Simulation summary

* zinc-blende BP (F-43m), Ru on B's site, charge +1, no free-carrier scattering, 1e20 defects/cm³: HSE06 (partly with r2SCAN force constants) + T-matrix and Boltzmann transport (remark: the same calculation in r2SCAN missed its lab check on dopants that give free carriers; from a small supercell, whose images affect the defect strongly) mean rate of pure mass-difference scattering of phonons by defects at 1.5 THz 0.33 ns⁻¹, mean rate of pure mass-difference scattering of phonons by defects at 2 THz 1.2 ns⁻¹, mean rate of pure mass-difference scattering of phonons by defects at 3 THz 11 ns⁻¹, mean rate of pure mass-difference scattering of phonons by defects at 4 THz 100 ns⁻¹, mean rate of pure mass-difference scattering of phonons by defects at 6 THz 170 ns⁻¹, mean rate of pure mass-difference scattering of phonons by defects at 8 THz 80 ns⁻¹
* wurtzite AlN (P63mc), B on N's site, charge +4, B relaxed off the site, like an interstitial beside a vacancy, no free-carrier scattering, 1e20 defects/cm³: r2SCAN + T-matrix and Boltzmann transport (remark: this method missed its lab check on dopants that give free carriers) mean rate of pure mass-difference scattering of phonons by defects at 2 THz 0.0015 ns⁻¹, mean rate of pure mass-difference scattering of phonons by defects at 3 THz 0.0076 ns⁻¹, mean rate of pure mass-difference scattering of phonons by defects at 4 THz 0.024 ns⁻¹, mean rate of pure mass-difference scattering of phonons by defects at 6 THz 0.13 ns⁻¹, mean rate of pure mass-difference scattering of phonons by defects at 8 THz 0.63 ns⁻¹, mean rate of pure mass-difference scattering of phonons by defects at 12 THz 0.42 ns⁻¹